With r²SCAN, we obtain for Ti3Se2 (I4/mmm) an electron–phonon mass-enhancement parameter λ of 0.25, a relative contribution of the three lowest phonon branches to λ of 32 %, a superconducting transition temperature of 0.00 K, a superconducting critical temperature T_c (anisotropic calculation) of 0.00 K, an electronic heat capacity coefficient renormalised by electron-phonon coupling of 5.7 mJ/(K² mol of formula units) and a density of states at the Fermi level for both spins of 0.38 per eV per atom.
With r²SCAN, we obtain for hexagonal NdMgPt (P-62m) an electron–phonon mass-enhancement parameter λ of 0.77, a relative contribution of the three lowest phonon branches to λ of 21 %, a superconducting transition temperature neglecting 4f magnetic moments of 3.6 K, a T_c (anisotropic gap, no 4f moments) of 3.8 K, a McMillan estimate of T_c with the 4f electrons treated as non-magnetic of 3.8 K and an Allen–Dynes T_c neglecting 4f magnetic moments of 4.0 K.